Computed values

r2SCAN+rVV10 run on Au4Sr3As2 (C2/m, no. 12) finished: plasma energy ħω_p = 3.55 eV, root-mean-square Fermi velocity = 7.97 ×10⁵ m/s, ρ_0 × λ = 32.0 ×10⁻¹⁶ Ω m², plasma frequency along the direction where it is lowest = 0.63 eV, maximum plasma frequency = 4.48 eV, ρλ product along the best axis = 19.8 ×10⁻¹⁶ Ω m²
r2SCAN+U+rVV10 run on CrCoI6 (C2/c, no. 15) finished: plasma energy ħω_p = 1.00 eV, root-mean-square Fermi velocity = 1.19 ×10⁵ m/s, ρ_0 × λ = 65.1 ×10⁻¹⁶ Ω m², plasma frequency along the direction where it is lowest = 0.86 eV, maximum plasma frequency = 1.09 eV, ρλ product along the best axis = 55.9 ×10⁻¹⁶ Ω m²